Computed values

When PtSrBaO3(100) (space group C2/m) (19.4 Å film) is calculated with DFT-PBEsol, the ionization energy is 2.14 eV.

When NbK2FrO4(100) (space group I-42m) (9.7 Å film) is calculated with DFT-r2SCAN, the ionization energy is 5.59 eV.